DFT results

With binary-encounter-Bethe (BEB) theory on Hartree-Fock orbitals with an ωB97M-V threshold, we obtain for gaseous BuPO3H2 (name: butylphosphonic acid) (remark: not checked against measurements) a rate coefficient for ionization by electron impact (Maxwell–Boltzmann distribution, k_BT_e = 2 eV) of 1.6e-16 m³/s, a rate coefficient for ionization by electron impact (Maxwell–Boltzmann distribution, k_BT_e = 3 eV) of 1.7e-15 m³/s, a rate coefficient for ionization by electron impact (Maxwell–Boltzmann distribution, k_BT_e = 5 eV) of 1.5e-14 m³/s and a rate coefficient for ionization by electron impact (Maxwell–Boltzmann distribution, k_BT_e = 10 eV) of 9.6e-14 m³/s.
With r²SCAN, we obtain for sulfur atom in place of aluminum at the Σ5 [001](210) symmetric tilt grain boundary in L12 Al3Sc (solute replacing Al at 2.2 Å from the GB plane, coverage of 1 atom per 1.12 nm²) (remark: not checked against measurements) a segregation energy from substitutional solution in the Al3Sc bulk (negative when the solute is bound) of -1.30 eV.
Calculations on the gas-phase reaction La(NH2)3 → La(NH2)2 + NH2 with a collision-limit estimate on PBE0-D3(BJ) (remark: not checked against measurements) yield an upper-bound log10 k(p→∞) at 200 °C, with k in s⁻¹ of -23.2, an upper-bound log10 k(p→∞) at 300 °C, with k in s⁻¹ of -15.9 and an upper-bound log10 k(p→∞) at 400 °C, with k in s⁻¹ of -10.9.
With RPBE on rescaled r2SCAN geometries, we obtain for a suspended (111)-oriented film, 3.01 nm in thickness, of RuAl (ruthenium aluminide) (Pm-3m) (conduction along [10-1] at 300 K, 35 layers of atoms, each face ending in aluminum) (remark: not checked against measurements) a width-normalised ballistic conductance for a chemical potential shift of -0.2 eV of 39.5 G₀/nm, a width-normalised ballistic conductance for a chemical potential shift of -0.1 eV of 35.8 G₀/nm, a width-normalised ballistic conductance for a chemical potential shift of +0.1 eV of 31.9 G₀/nm and a width-normalised ballistic conductance for a chemical potential shift of +0.2 eV of 27.3 G₀/nm.